{"compound": "am-InGaZnO4", "system": "O atom (bonded to 1 In, 1 Ga and 1 Zn; 3.16 Å from the defect) at an O vacancy holding one H (charge -1; as H on metal; the missing O was bonded to 2 In and 2 Zn; nearest metals In at 2.0 Å, Zn at 2.0 Å, In at 2.5 Å, Zn at 2.8 Å and Ga at 3.6 Å)", "method": "r2SCAN meta-GGA", "remark": "such values missed their lab check; a learned potential made the glass; it may ionize in a larger cell; metals trap two of the electrons, and in HSE06 such forms are almost never as stable as charge +1", "¹⁷O quadrupole coupling C_Q (eQV_zz/h) [MHz]": 4.91, "asymmetry ηQ of the quadrupole coupling tensor": 0.35}
{"compound": "gaseous AlCpH2⁻", "system": "doublet, rearranged, anion of: (cyclopentadienyl)dihydridoaluminium", "method": "ωB97X-D3(BJ)", "remark": "the ion is at best metastable", "minimum Al-C distance [angstrom]": 2.139, "minimum Al-H distance [angstrom]": 1.616}
{"compound": "diamond cubic silicon", "system": "silver at a substitutional site complexed with hydrogen at an interstitial site, M_tot = 1 μ_B at q = -1, M_tot = 0 μ_B at q = -2", "method": "HISS", "remark": "this level is far from its measurements; such values missed their lab check", "Franck–Condon relaxation energy in charge state -1 after a vertical transition from charge state -2 [eV]": 0.13, "Huang–Rhys S of the final charge state -1 after a vertical transition at the geometry of charge state -2": 6.8, "effective phonon energy at charge -1, -1/-2 configuration coordinate [meV]": 19, "Franck–Condon relaxation energy in charge state -2 after a vertical transition from charge state -1 [eV]": 0.12, "Huang–Rhys S of the final charge state -2 after a vertical transition at the geometry of charge state -1": 6.6, "effective phonon energy at charge -2, -1/-2 configuration coordinate [meV]": 19}
{"compound": "Ru(PhEt)(chd) adsorbed on Ru(0001) precovered with 5.0 O per nm²", "system": "1.59 nm² cell, PhEt: ethylbenzene, chd: 1,3-cyclohexadiene", "method": "rev-vdW-DF2", "remark": "this method missed its lab check on clean surfaces", "ΔE_ads (negative for stable adsorption) [eV]": -1.82, "adsorption energy difference from the bare surface (positive if weaker) [eV]": 0.12}
{"compound": "dried a-SiO2 slab with a free OH coverage of 1.4 nm⁻² and strained Si exposed at the surface", "system": "surface Si atom (bonded to 3 O, and to S of the adsorbate; 1.0 Å below the adsorbate-free surface's top heavy atom) beside reacted EtSH (split into C2H5S (on Si) and H (on O)), adsorbed at a surface density of 0.69 × 10¹⁴ per cm²", "method": "r2SCAN on r2SCAN+rVV10 geometries", "remark": "one small patch, and a learned potential made the glass; the surface is metastable, as it has a lower form; other products may be lower", "ground-state Bader charge of Si [e]": 3.08, "Bader charge of Si with the core hole (hole charge included) [e]": 2.81}
{"compound": "a-InGaO (In:Ga = 2:1)", "system": "Ga atom (bonded to 6 O; 3.69 Å from the defect) at interstitial H (charge +1; as a hydroxyl; nearest metals Ga at 2.5 Å, Ga at 2.6 Å, Ga at 2.6 Å, In at 2.8 Å and In at 2.9 Å)", "method": "LAK on r2SCAN geometries", "remark": "such values missed their lab check; a learned potential made the glass", "⁷¹Ga quadrupolar coupling constant C_Q [MHz]": 24.2}
{"compound": "CH2CH(C)O on Mo(111)", "method": "r2SCAN+rVV10//rev-vdW-DF2", "remark": "the same calculation in rev-vdW-DF2 missed its lab check", "formation energy relative to CH4(g), H2O(g) and H2(g) [eV]": 1.90}
{"compound": "clean a-HfO2", "system": "etch step HCl(g) → Cl (on 1 Hf) + H (on 1 O) (HCl splitting its H-Cl bond, starting over Hf and O), 1.19 nm² surface cell", "method": "rev-vdW-DF2//r2SCAN+rVV10", "remark": "not checked against measurements; one patch of a glass that a learned potential made", "adsorption energy before reaction (negative if bound) [eV]": -0.29, "energy change from the separated reactants to the product [eV]": -1.96}
{"compound": "the reaction SiCl3CH3* → CH3* + SiCl3* on Si-terminated CoSi2(111)", "method": "harmonic transition-state theory on RPBE//rev-vdW-DF2", "remark": "a structure isn't fully relaxed; the reactant is unbound in this method, so this means little", "log10 of the forward rate constant in s⁻¹ at 200 °C": -7.5, "log10 of the forward rate constant in s⁻¹ at 300 °C": -3.9, "log10 of the forward rate constant in s⁻¹ at 400 °C": -1.4}